Calculations on CaMgPt₂Al (I4̄m2) with DFT (PBEsol) yield a bulk modulus of 97 GPa.
Calculations on MgSbSeSI (C2/m) with DFT (PBEsol) yield a shear modulus (Hill average) of 23.94 GPa, a Young's modulus (Hill average) of 59.52 GPa, a highest zone-centre vibration of the computed cell of 306.8 cm⁻¹, an energy of mixing from MgSbSe2I and MgSbS2I in the C2/m structure of -2.173 meV/atom, a Poisson's ratio (Hill average) of 0.243 and a longitudinal speed of sound in a polycrystal of 3.750 km/s.